C6H3Br3 (space group C2/c, #15) by r2SCAN+D3(BJ)+SOC => V/N 16 Å³/atom
Sr5Ba (space group P4/mmm, #123) by r2SCAN-L => V/N 56 Å³/atom
Rh3Ni3Ru2Al8 (space group P4/mmm, #123) by PBEsol => V/N 13 Å³/atom
Pb4HgS5 (space group I4, #79) by LAK => ΔH_f -0.6 eV atom⁻¹
K2NiF4-type Ca2GeO4 (space group I4/mmm), +1.5% biaxial strain in the (001) plane, other dimensions held by revTPSS => reciprocal of the direction-averaged inverse hole effective mass 1.265 mₑ, strain-induced change in total energy 3.265 meV atom⁻¹, ⟨σ_∥⟩ (tension positive) 4.354 GPa
Ti5Mo (space group P-3m1) by r2SCAN => V/N 17 Å³/atom
WMo2CrC4 (space group Pmm2, #25), Pmm2 atomic arrangement with 67% mixed pairs by TM (remark: doubtful: it includes the strain energy of another functional's geometry) => ΔE relative to the Pmm2 ordered structure (44% unlike pairs) 6.342 meV atom⁻¹
InSbO4 (space group Cmmm) by PBEsol => shear modulus (VRH average) 75.48 GPa, isotropic Young's modulus in the Voigt–Reuss–Hill (VRH) scheme 198.0 GPa, ν_H 0.312, longitudinal wave velocity of the polycrystalline aggregate 6.420 km/s, transverse acoustic velocity v_T in polycrystalline form 3.357 km/s, θ_D^el 482.8 K
MnRu4Pb3 (space group I4/mmm), +1.6% biaxial strain in the (001) plane by MACE-MPA-0 (machine-learned potential) => strain-induced change in total energy 6.502 meV atom⁻¹, ⟨σ_∥⟩ (tension positive) 3.749 GPa
Ag3CuS2 (space group I4_1/a, #88) by r2SCAN (remark: doubtful) => reciprocal of the direction-averaged inverse hole effective mass 0.748 mₑ
C2H6Hg (space group P2_1/c, #14), pressurized to 1.5 GPa by HSE06+D3 => theoretical lowest direct bandgap 5.138 eV
ZrS3 (space group P2_1/m, #11), ε = -2.25% along [001], all other strain components zero by SCAN0 => theoretical electronic band gap 2.9 eV [experiment: unstrained ZrS3 (ZrSe3 type, P21/m): optical gap 2.2 eV (optical absorption)]